DFT results

formula, symmetry, system, functional, remark, result
Ag4TiTe4, I-42m, -1.5% biaxial strain parallel to (110), PBEsol, doubtful, static dielectric constant 12
Mg2In2I3BrCl2, Fmmm, -, MACE-MPA-0 (machine-learned potential), -, formation energy -1.2 eV per atom